Calculated properties

| compound | space group | system | theory | result |
|---|---|---|---|---|
| Cu3Ni2 | Immm | (100) biaxial strain, ε = +2% | DFT (PBEsol) | density of states N(E) averaged over approximately EF ± 0.2 eV 0.990 states/eV per atom; spin polarization near the Fermi level -26.58 %; maximum spin magnetic moment on a single atom 0.147 μ_B; strain-induced change in total energy 9.252 meV per atom; mean in-plane stress σ∥ (positive = tensile) 6.625 GPa |
| tetragonal IrTi | - | -2.4% uniaxial deformation along [001] | DFT (PBEsol) | density of states N(E) averaged over approximately EF ± 0.2 eV 0.974 states/eV per atom; Fermi velocity averaged over the Fermi surface 4.211 10⁵ m/s; uniaxial stress (+ tensile, − compressive) -4.842 GPa |